amorphous In2O3 (in cells of 150 atoms) | TASK (remark: a learned potential made the glass; this method's gaps are too narrow, to judge by measurements; larger cells give narrower gaps) | calculated gap with tail states: 1.80 eV
amorphous In-La-O (In:La = 5:1) | DFT-HSE06 (remark: a learned potential made the glass; not checked against measurements; this method's gaps are too narrow, to judge by measurements on In-Ga-Zn oxides; larger cells give narrower gaps) | calculated gap with tail states: 2.48 eV